Simulation summary

When Y5CTe5 [C2/m] is calculated with r²SCAN+rVV10, the mean net atomic charge of Y from Bader analysis is 1.78 e, the mean net atomic charge of C from Bader analysis is -2.33 e and the mean net atomic charge of Te from Bader analysis is -1.32 e.

When SrCeCuTe3 [Cmcm] is calculated with r²SCAN+rVV10, the mean net atomic charge of Sr from Bader analysis is 1.50 e, the mean net atomic charge of Ce from Bader analysis is 1.67 e, the mean net atomic charge of Cu from Bader analysis is 0.14 e and the mean net atomic charge of Te from Bader analysis is -1.10 e.